First-principles data

With r²SCAN+U, we obtain for Na<sub>2</sub>FeSn(PO<sub>4</sub>)<sub>3</sub> [C2] a volume per atom of 12.6 Å3/atom.
Calculations on SrCo<sub>2</sub>GeAs [I4mm] with r2SCAN yield a volume per atom of 17.8 Å3/atom.
With r2SCAN, we obtain for yttrium nickel germanide (Y<sub>2</sub>Ni<sub>3</sub>Ge) [P6<sub>3</sub>/mmc] a volume per atom of 15.9 Å3/atom.
Calculations on Ca4Nb2O9 [P1] with r2SCAN yield a volume per atom of 12.8 Å3/atom.
With r2SCAN, we obtain for ThSF<sub>2</sub> [Pmmn] a volume per atom of 16.3 Å3/atom.
Calculations on Nb<sub>2</sub>Mn<sub>3</sub>Fe intermetallic [C2] with r2SCAN yield a volume per atom of 14.2 Å3/atom.
Calculations on Li2YTl [Fm-3m] with r2SCAN yield a volume per atom of 19.8 Å3/atom.
Calculations on SrMgPt2Al [I-4m2] with r2SCAN yield a volume per atom of 20.5 Å3/atom.
With r2SCAN, we obtain for KCoMnS3 [P21/m] a volume per atom of 22.4 Å3/atom.
With r²SCAN+rVV10, we obtain for RbUBr6 [R-3] a volume per atom of 34.4 Å3/atom.
With r2SCAN, we obtain for strontium palladium antimonide (SrPd<sub>6</sub>Sb<sub>4</sub>) [P-6m2] a volume per atom of 19.9 Å3/atom.
Calculations on strontium cerium indium sulfide (Sr<sub>2</sub>CeInS<sub>5</sub>) [Cmc2<sub>1</sub>] with r²SCAN+rVV10 yield a volume per atom of 24.9 Å3/atom.
Calculations on indium neptunium fluoride (In<sub>3</sub>NpF<sub>7</sub>) [Cm] with r2SCAN yield a volume per atom of 20.8 Å3/atom.
With r2SCAN, we obtain for warwickite-type MgGaO(BO<sub>3</sub>) a volume per atom of 9.4 Å3/atom.
With r2SCAN, we obtain for sodium chromium plutonium sulfide (Na<sub>2</sub>Cr<sub>2</sub>PuS<sub>6</sub>) [C2/m] a volume per atom of 20.9 Å3/atom.
With r2SCAN, we obtain for nickel zirconium sulfide (NiZr<sub>4</sub>S<sub>8</sub>) [C2/m] a volume per atom of 20.4 Å3/atom.